First-principles data

Compound  Symmetry  Case  Functional  Remark  Result
4H-SiC  -  Mg_{Si}–O_{C} center, 4H polytype, charge -1, spin 1/2, on the hexagonal site of C and the quasi-cubic site of Si, about Cs symmetry, nucleus: O with 2 Si at 1.75 Å and 1 Mg at 2.05 Å, part of the defect, 2.59 Å from the atom with the most spin  r2SCAN on HSE06 geometries  in a test radical the isotropic part was over 25% off the all-electron value  Fermi contact hyperfine coupling a_iso of ¹⁷O -51.8 MHz; anisotropic ¹⁷O hyperfine coupling constant b (A∥ = a + 2b) -3.00 MHz
α-Al2O3  R-3c  Ir_{Al}, charge -2, spin 1, about C3 symmetry, nucleus: O with 4 Al at 1.80 to 2.08 Å, 4.25 Å from the atom with the most spin, mean of 3 alike  HSE06  this charge is never the stable one  Fermi contact hyperfine coupling a_iso of ¹⁷O -2.24 MHz; anisotropic ¹⁷O hyperfine coupling constant b (A∥ = a + 2b) -0.28 MHz; oxygen-17 quadrupole coupling constant (QCC) -2.25 MHz; EFG asymmetry (Vxx − Vyy)/Vzz 0.87; Voronoi spin population of the atom 0.003 electrons; local p-channel spin population (PAW-sphere projection) 0.002 electrons
MgO  -  Au_{Mg}, charge 0, spin 1/2, about D4h symmetry, nucleus: O with 5 Mg at 2.04 to 2.15 Å and 1 Au at 2.19 Å, 2.19 Å from the atom with the most spin, mean of 4 alike  PBEsol on HSE06 geometries  -  Fermi contact hyperfine coupling a_iso of ¹⁷O -50.5 MHz; anisotropic ¹⁷O hyperfine coupling constant b (A∥ = a + 2b) -19.5 MHz; oxygen-17 quadrupole coupling constant (QCC) -3.86 MHz; Voronoi spin population of the atom 0.119 electrons
α-quartz SiO2  P3_221  S_{O}–Na_{i} center, charge 0, spin 1/2, about C1 symmetry, nucleus: O with 2 Si at 1.59 to 1.70 Å and 1 Na at 2.17 Å, 1.7 Å from the atom with the most spin  PBEsol on HSE06 geometries  -  Fermi contact hyperfine coupling a_iso of ¹⁷O -34.2 MHz; anisotropic ¹⁷O hyperfine coupling constant b (A∥ = a + 2b) -2.14 MHz; oxygen-17 quadrupole coupling constant (QCC) -5.46 MHz; Voronoi spin population of the atom 0.019 electrons
cassiterite (SnO2)  -  Cr_{Sn}, charge +1, spin 1/2, about D2h symmetry, nucleus: O with 3 Sn at 2.04 to 2.09 Å, 3.79 Å from the atom with the most spin, mean of 4 alike  PBEsol on HSE06 geometries  the ground state is unsure  Fermi contact hyperfine coupling a_iso of ¹⁷O -5.80 MHz; anisotropic ¹⁷O hyperfine coupling constant b (A∥ = a + 2b) -1.16 MHz; oxygen-17 quadrupole coupling constant (QCC) 6.59 MHz; Voronoi spin population of the atom 0.005 electrons
monoclinic HfO2  P2_1/c  F_{O}–In_{Hf} center, charge -1, spin 1/2, on the O site with 3 Hf at a mean 2.08 Å, about C1 symmetry, nucleus: O with 2 Hf at 1.97 to 2.06 Å and 1 In at 2.16 Å, 2.16 Å from the atom with the most spin  HSE06  this charge is never the stable one  Fermi contact hyperfine coupling a_iso of ¹⁷O -84.4 MHz; anisotropic ¹⁷O hyperfine coupling constant b (A∥ = a + 2b) -6.15 MHz; oxygen-17 quadrupole coupling constant (QCC) -1.50 MHz; EFG asymmetry (Vxx − Vyy)/Vzz 0.65; Voronoi spin population of the atom 0.053 electrons; s-projected spin magnetization within the atom's PAW sphere 0.009 electrons
C-type Y2O3  -  Ge_{Y}–O_{i} center, charge 0, spin 1/2, on the Y site with 6 O at a mean 2.28 Å, about C1 symmetry, nucleus: O with 4 Y at 2.23 to 2.42 Å and 1 O at 2.53 Å, 2.53 Å from the atom with the most spin  r2SCAN on HSE06 geometries  this charge is never the stable one; in a test radical the isotropic part was over 25% off the all-electron value  Fermi contact hyperfine coupling a_iso of ¹⁷O -20.4 MHz; anisotropic ¹⁷O hyperfine coupling constant b (A∥ = a + 2b) -11.4 MHz
monoclinic ZrO2  P2_1/c  C_{O}–Nb_{Zr} center, charge 0, spin 1/2, on the O site with 4 Zr at a mean 2.21 Å, about C1 symmetry, nucleus: O with 3 Zr at 2.15 to 2.27 Å and 1 Nb at 2.23 Å, 2.54 Å from the atom with the most spin  PBEsol on HSE06 geometries  this charge is never the stable one  Fermi contact hyperfine coupling a_iso of ¹⁷O -19.0 MHz; anisotropic ¹⁷O hyperfine coupling constant b (A∥ = a + 2b) -10.9 MHz; oxygen-17 quadrupole coupling constant (QCC) -1.80 MHz; Voronoi spin population of the atom 0.070 electrons
anatase TiO2  -  Al_{Ti}–N_{O} center, charge +1, spin 1/2, about Cs symmetry, nucleus: O with 3 Ti at 1.92 to 1.99 Å, 3.68 Å from the atom with the most spin, mean of 2 alike  DD-PBE0 on HSE06 geometries  -  Fermi contact hyperfine coupling a_iso of ¹⁷O -2.18 MHz; anisotropic ¹⁷O hyperfine coupling constant b (A∥ = a + 2b) -1.14 MHz; oxygen-17 quadrupole coupling constant (QCC) -1.11 MHz; Voronoi spin population of the atom 0.006 electrons
HfSiO4  I4_1/amd  Al_{Si}–Ti_{Hf} center, charge +1, spin 1, about C1 symmetry, nucleus: O with 1 Al at 1.76 Å, 1 Ti at 1.95 Å and 1 Hf at 2.81 Å, 2.89 Å from the atom with the most spin  r2SCAN on HSE06 geometries  in a test radical the isotropic part was over 25% off the all-electron value  Fermi contact hyperfine coupling a_iso of ¹⁷O -45.9 MHz; anisotropic ¹⁷O hyperfine coupling constant b (A∥ = a + 2b) -43.5 MHz
rutile GeO2  P4_2/mnm  Al_{Ge}–Ga_{Ge} center, charge 0, spin 1, about Cs symmetry, nucleus: O with 3 Ge at 1.89 to 1.90 Å, 4.91 Å from the atom with the most spin, mean of 2 alike  HSE06  -  Fermi contact hyperfine coupling a_iso of ¹⁷O -2.07 MHz; anisotropic ¹⁷O hyperfine coupling constant b (A∥ = a + 2b) -2.85 MHz; oxygen-17 quadrupole coupling constant (QCC) 7.72 MHz; EFG asymmetry (Vxx − Vyy)/Vzz 0.17; Voronoi spin population of the atom 0.029 electrons; s-projected spin magnetization within the atom's PAW sphere 0.001 electrons
ZnO  -  Pd_{Zn}, charge 0, spin 1, about Cs symmetry, nucleus: O with 4 Zn at 1.98 to 2.00 Å, 3.06 Å from the atom with the most spin  DD-PBE0 on HSE06 geometries  -  Fermi contact hyperfine coupling a_iso of ¹⁷O -5.35 MHz; anisotropic ¹⁷O hyperfine coupling constant b (A∥ = a + 2b) -1.33 MHz; oxygen-17 quadrupole coupling constant (QCC) 0.23 MHz; Voronoi spin population of the atom 0.017 electrons
ordered Hf0.5Zr0.5O2  Pc  Al_{Zr}–Si_{Hf} center, polar orthorhombic phase, Hf and Zr in alternate (001) planes, charge 0, spin 1/2, about C1 symmetry, nucleus: O with 1 Si at 1.86 Å, 1 Hf at 2.10 Å and 1 Zr at 2.25 Å, 2.23 Å from the atom with the most spin  r2SCAN on HSE06 geometries  a lower, rearranged state exists; in a test radical the isotropic part was over 25% off the all-electron value  Fermi contact hyperfine coupling a_iso of ¹⁷O -59.2 MHz; anisotropic ¹⁷O hyperfine coupling constant b (A∥ = a + 2b) -42.7 MHz
bixbyite In2O3  Ia-3  Ga_{In}–N_{O} center, charge 0, spin 1/2, on the In site with 6 O at a mean 2.19 Å, about C1 symmetry, nucleus: O with 4 In at 2.15 to 2.22 Å, 2.88 Å from the atom with the most spin  r2SCAN on HSE06 geometries  in a test radical the isotropic part was over 25% off the all-electron value  Fermi contact hyperfine coupling a_iso of ¹⁷O -9.10 MHz; anisotropic ¹⁷O hyperfine coupling constant b (A∥ = a + 2b) -6.15 MHz
monoclinic Ga2O3  -  Fe_{Ga}–Zn_{Ga} center, charge +1, spin 3/2, on the Ga site with 4 O at a mean 1.84 Å and the Ga site with 6 O at a mean 2.00 Å, about C1 symmetry, nucleus: O with 1 Fe at 1.90 Å and 3 Ga at 1.92 to 2.17 Å, 1.9 Å from the atom with the most spin  r2SCAN on HSE06 geometries  the ground state is unsure; in a test radical the isotropic part was over 25% off the all-electron value  Fermi contact hyperfine coupling a_iso of ¹⁷O -1.73 MHz; anisotropic ¹⁷O hyperfine coupling constant b (A∥ = a + 2b) 2.99 MHz
tetragonal SrTiO3  I4/mcm  Ir_{Ti}, charge +1, spin 1, about C1 symmetry, nucleus: O with 1 Ir at 1.96 Å, 1 Ti at 2.00 Å and 2 Sr at 2.65 to 2.75 Å, 1.96 Å from the atom with the most spin, mean of 2 alike  r2SCAN on HSE06 geometries  some of the distortion may be the host's own; in a test radical the isotropic part was over 25% off the all-electron value  Fermi contact hyperfine coupling a_iso of ¹⁷O -4.10 MHz; anisotropic ¹⁷O hyperfine coupling constant b (A∥ = a + 2b) -5.68 MHz